| Crystal | Space group | System | Method | Calculated bandgap [eV] | lab value |
|---|---|---|---|---|---|
| CuCoOSe | R3m | - | vdW-DF-C09 | 0.23 | - |
| HfZrO4 (HZO) | P2_1/c | - | DFT (PBEsol) | 3.73 | - |
| zinc blende gallium nitride | - | - | revTPSS | 1.53 | band gap 3.23 eV (zincblende, 298 K) |
| PbCl2 (lead chloride) | Fm-3m | +3% strain applied along the [110] axis | PW91 | 3.36 | unstrained PbCl2 (orthorhombic, Pnma): band gap 4.88 eV (298 K) |
| SrNi2Ge2 | I4/mmm | on the lattice of CaNi2Ge2 | DFT (PBEsol) | 0.00 | unstrained SrNi2Ge2 (ThCr2Si2 type, I4/mmm): band gap 0 eV (a metal, no gap) |
| Zn2SSe | P-4m2 | -1.6% biaxial strain parallel to (001) | MS2 | 2.01 | - |
| CuI | P3m1 | - | DFT-LDA | 1.45 | CuI (zincblende, F-43m): band gap 3.1 eV |
| Sr2HfSnO6 | I4/m | - | HSE06@PBE | 5.97 | - |